Task: estimate the HSE12s result for Fe2AlSi (Fm-3m).
Answer: density of states within about 0.4 eV of the Fermi energy 0.273 states/eV per atom

Q: What does LDA give for Na2TlPSe4 (I-42m)?
A: The volume per atom is 25.8 Å^3/atom.